[r2SCAN+rVV10] otherwise hydrogen-covered silicon (110) face, band of the bend of SiH bonded to Ge and two Si (2 modes per cell) at the reacting site after the step SiH2Cl2(g) → SiH2Cl* + Cl* (at two bonded surface atoms (bare Ge and bare Ge)), cell area 1.3 nm² (remark: the product may have lower forms): harmonic vibrational frequency (intensity-weighted average) = 625 cm⁻¹, harmonic frequency of the deuterated isotopologue (D replacing H) = 468 cm⁻¹